Simulation summary

Mo$_{3}$O$_{3}$Cl$_{11}$ in P1 by r²SCAN+U+rVV10 (remark: the magnetic order is undecided) → net moment 0.06 μB per atom
TlSmTe$_{2}$ in R$\bar{3}$m by r²SCAN+rVV10 (remark: 4f moments left out) → net moment 0.00 μB per atom
Gd2Ni5Cu8Al4 in C2/m by r2SCAN meta-GGA → net moment 0.78 μB per atom
PtTeCl in C2/m by r²SCAN+D4 → net moment 0.00 μB per atom